Within evGW@r²SCAN, K3In2Br5 (I4/mmm) (-3.6% biaxial strain in the (100) plane, other dimensions held) is found to have a theoretical band gap of 2.90 eV.

Within DFT (r2SCAN), ZrBi (P213) is found to have a Poisson's ratio (Hill average) of 0.288, a longitudinal speed of sound in a polycrystal of 3.984 km/s, a transverse speed of sound in a polycrystal of 2.172 km/s and an elastic Debye temperature of 248.2 K.

Within HISS, Co (P4132) (-1.2% biaxial strain in the (001) plane) is found to have a density of states within about 0.4 eV of the Fermi level of 0.246 states/eV per atom, a spin polarisation near the Fermi level of -30.45 % and a largest spin moment on one atom of 2.032 μB. In experiments on unstrained Co (phase not stated), the ordered moment is 1.71 μB (for Co, spin moment, 3d plus 4s, neutron diffraction).

Within TASK, Ti5WMn4 (P4/mmm) is found to have a density of states within about 0.2 eV of the Fermi level of 1.057 states/eV per atom.

BiVF6 (R-3) was studied in TASK, where its largest spin moment on one atom equals 1.967 μB.

Within rev-vdW-DF2, TiZrSnSe6 (P312) is found to have a shear modulus (Hill average) of 17.20 GPa, a Young's modulus (Hill average) of 44.04 GPa, an elastic constant C11 of 87.56 GPa, an elastic constant C12 of 33.77 GPa, an elastic constant C13 of 16.12 GPa and an elastic constant C33 of 34.12 GPa.

V2C (Pnma) was studied in SevenNet-l3i5 (machine-learned potential), where its shear modulus (Hill average) equals 78.25 GPa, its Young's modulus (Hill average) equals 211.4 GPa, its Poisson's ratio (Hill average) equals 0.351, its longitudinal speed of sound in a polycrystal equals 7.725 km/s, its transverse speed of sound in a polycrystal equals 3.700 km/s and its elastic Debye temperature equals 556.5 K. When VC0.5 (alloy, orthorhombic, Pbcn) is measured, the Debye temperature is 490 K (calorimetric).

Ca3Mg2Li2P4 (P-3m1) was studied in DFT-PBEsol (remark: without LO-TO splitting), where its top optical phonon equals 473 cm⁻¹.

HfSnPtS6 (P-31c) was studied in rev-vdW-DF2, where its volume equals 22.1 Å³ per atom.

Pd9NiCu2 (P4/mmm) was studied in DFT-PBEsol, where its density equals 11.52 g/cm³, its mean distance to the nearest neighbour equals 2.683 Å, its lattice constant a equals 3.805 Å, its lattice constant c equals 11.39 Å and its mean distance from the Cu site to its 12 nearest neighbours equals 2.692 Å.

Within HSE12s, Cs2IrBr5 (P4/mmm) is found to have a net moment of 0.00 μB per atom.

Pb3ZrTiSnO9 (Cm) (-0.5% biaxial strain in the (010) plane) was studied in mBJ, where its hole mass (harmonic mean over directions) equals 0.826 m_e.